Computed values

Hf on the Si site near the interface of HfO₂ on Si(001) (at 0.4 Å from interface 2 into a-HfO₂ (bottom Si(001) face / a-HfO₂), site bonded to 2 O plus 2 Si) was studied in TASK (remark: one site in one model; includes a wider rearrangement of the stack; the same calculation in HSE06 missed its lab check), where its thermodynamic transition level ε(+1/0) relative to the Si valence band maximum equals 0.15 eV.

a Si vacancy defect near the (001) Si/Si₄O₅N₂ interface (3.4 Å into Si from interface 1, 4-fold Si-coordinated site) was studied in hybrid DFT (HSE06) (remark: one site in one model; one charge is only metastable; the defect moves or rebonds away from this site; a nearby site is lower; a lower state of another sort isn't counted; not converged with the cell's size; this method missed its lab check), where its thermodynamic transition level ε(-2/-3) relative to the Si valence band maximum equals 1.37 eV, its depth of the (-2/-3) transition level below the Si conduction band edge equals -0.24 eV, its ε(-2/-3) − E_VBM, a-Si₄O₅N₂ equals 3.87 eV and its (-2/-3) charge transition level below the CBM of amorphous Si₄O₅N₂ equals 2.13 eV.